Simulation summary

zirconium diphosphide [Pnma, no. 62] was studied in RPBE//rev-vdW-DF2 (remark: not checked against measurements), where its energy of formation (from solid Zr and black phosphorus) equals -0.98 eV/atom. boron oxide-I was studied in rev-vdW-DF2 (remark: not checked against measurements; has imaginary modes), where its energy of formation (from α-boron and O₂ gas) equals -2.48 eV/atom. tetragonal trinickel phosphide was studied in RPBE//rev-vdW-DF2 (remark: not checked against measurements), where its energy of formation (from solid Ni and black phosphorus) equals -0.43 eV/atom. Within rev-vdW-DF2, CdCl2-type cobalt chloride (remark: not checked against measurements; open d shells are described poorly without a U) is found to have an energy of formation of -0.71 eV/atom. As measured, CoCl2 (R-3m) has a formation enthalpy of -326 kJ/mol (298 K). Within r2SCAN+rVV10//rev-vdW-DF2, vanadium pentachloride [P-1, no. 2] (remark: not checked against measurements; has imaginary modes) is found to have an energy of formation of -1.28 eV/atom. ditantalum boride [I4/mcm, no. 140] was studied in r2SCAN+rVV10//rev-vdW-DF2 (remark: not checked against measurements; has imaginary modes), where its energy of formation equals -0.60 eV/atom. tantalum pentabromide [Pnma, no. 62] was studied in optB88-vdW//rev-vdW-DF2 (remark: not checked against measurements), where its energy of formation (from solid Ta and Br₂ gas) equals -1.26 eV/atom. Within r2SCAN+rVV10//rev-vdW-DF2, Co2Zn11 [I-43m] (remark: not checked against measurements) is found to have an energy of formation of -0.07 eV/atom.